Calculated properties

Task: estimate the r²SCAN result for Al₃Ga₂ZnTa₂ (P4̄m2, tetragonal).
Answer: tantalum d-electron density of states at the Fermi level 0.699 per eV per Ta atom

Task: estimate the r²SCAN result for GaVTa (Cmcm, orthorhombic).
Answer: tantalum d-electron density of states at the Fermi level 0.738 per eV per Ta atom